First-principles data

When an H atom (neighbours Ga at 1.53 Å (which has 3 O); nearest O at 2.64 and 2.75 Å) at an O vacancy holding two H (charge +2; as one H on metal and a hydroxyl; the missing O was bonded to 3 Ga; nearest metals Ga at 1.6 Å, Ga at 2.6 Å, Ga at 3.0 Å, Ga at 3.3 Å and Ga at 3.3 Å) in non-crystalline Ga-Zn oxide of metal composition Ga:Zn = 5:1 is calculated with HSE06 on r2SCAN geometries (remark: such values missed their lab check, which had only other elements; a learned potential made the glass), the electric quadrupole coupling constant C_Q of the ²H nucleus is 0.084 MHz and the quadrupolar asymmetry parameter η_Q is 0.05.
When an H atom (neighbours Zn at 1.61 Å (which has 3 O), Zn at 1.80 Å (4 O); nearest O at 2.60 and 2.74 Å) at an O vacancy with one H 2.5 Å away (charge -1; as H on metal; the missing O was bonded to 1 Ga and 2 Zn; the metals nearest to the vacant site are Zn at 1.3 Å, Ga at 1.7 Å, Ga at 2.8 Å, Zn at 2.9 Å and Zn at 3.4 Å) in amorphous phase of In-Ga-Zn-O with 1:3:6 cation stoichiometry is calculated with HSE06 on r2SCAN geometries (remark: such values missed their lab check, which had only other elements; a learned potential made the glass; metals trap two of the electrons, and in HSE06 such forms are almost never as stable as charge +1), the electric quadrupole coupling constant C_Q of the ²H nucleus is 0.052 MHz and the quadrupolar asymmetry parameter η_Q is 0.73.